Simulation summary

We ran optB88-vdW//rev-vdW-DF2 on the reaction CH3CH2I* → CH2CH2I* + H* on Ir(111) precovered with 7.8 CO per nm² (1.03 nm² cell) (remark: not checked against measurements; the layer rearranges into a higher form than its reference, and a lower one may exist) and found that its surface reaction energy ΔE, each adsorbate in its own cell is 0.74 eV.

When the transition state of the gas-phase protolysis BCl2CH3 + HCl → BCl3 + CH4 (singlet path) is calculated with ωB97X-D3(BJ), the B-C distance (breaking bond) is 1.72 Å, the order of the breaking boron-carbon bond from Mayer analysis is 0.81, the H-Cl distance (breaking bond) is 1.54 Å, the order of the breaking hydrogen-chlorine bond from Mayer analysis is 0.46, the interatomic distance R(B-Cl) of the incipient bond is 2.10 Å and the B–Cl Mayer bond order (forming bond) is 0.68.

We ran ωB97X-D3(BJ) on the reactant complex of the gas-phase abstraction Ru(cymene)(tmm) + CH3 → Ru(cyclo[C(CH(CH2)(CH3))CHCHC(CH3)CHCH])(tmm) + CH4 (doublet; cymene: p-cymene, tmm: trimethylenemethane) and found that its C-H internuclear distance for the bond broken in going from reactants to products is 1.10 Å, its carbon-hydrogen bond order from Mayer analysis for the bond that the reaction breaks is 0.96, its r_C–H (bond formed during the reaction) is 3.81 Å and its Mayer bond order of the new C–H bond made by the reaction is 0.00.

We ran r2SCAN meta-GGA on Be on the Ta site in TaN [P-62m, #189] (lowest-energy inequivalent site) (remark: not checked against measurements; may not be converged with the cell's size) and found that its defect formation energy of dissolved Be, chemical potentials fixed by bulk Be and bulk Ta is 2.15 eV.

When the etch step (*Ge)3GeH + Br2(g) → (*Ge)3GeBr + HBr(g) (Br2 replacing H) on Ge(111), with one H on each top Ge atom (1.25 nm² cell) is calculated with r2SCAN+rVV10 (remark: not checked against measurements), the reaction energy from separated reactants to separated products is -2.00 eV.

We ran LAK on r2SCAN geometries on an O atom (neighbours Ga at 1.91 Å (which has 4 O), Ga at 2.02 Å (5 O), Zn at 2.24 Å (4 O), In at 2.26 Å (6 O); 2.18 Å from the defect) at an O vacancy holding one H (charge +1; as H on metal; the missing O was bonded to 2 Ga and 2 Zn; nearest metals Zn at 1.7 Å, Ga at 1.9 Å, Ga at 2.3 Å, Zn at 2.4 Å and Ga at 3.4 Å) in amorphous indium gallium zinc oxide with an atomic ratio of In:Ga:Zn = 1:3:2 (remark: such values missed their lab check; a learned potential made the glass) and found that its ¹⁷O NMR quadrupolar coupling parameter C_Q is 4.72 MHz and its EFG asymmetry parameter η is 0.66.

We ran r2SCAN meta-GGA on the O-S pair (interstitial O and interstitial S) in CuAl2 [I4/mcm] (θ phase structure, 96-site supercell, 2.84 Å apart, sharing 2 host neighbours, O beside 4 Al, S beside 4 Al) (remark: not checked against measurements; the lone S has another site of nearly the same energy; may not be converged with the k-mesh) and found that its E_b (positive if bound) is 0.013 eV.

We ran PBEsol on HSE06 geometries on S on P's site next to a vacancy of Ga in zinc-blende GaP [F-43m] (charge -1, spin 1/2, about Cs symmetry, nucleus: P with 3 Ga at 2.33 to 2.37 Å, with the most spin, mean of 2 alike) and found that its Voronoi atomic spin population ρ is 0.266 electrons.